In2Al5P3As4 (R3m, rhombohedral)
functional: vdW-DF3-opt2
remark: doubtful: it includes the strain energy of another functional's geometry
formation energy: -0.45 eV/atom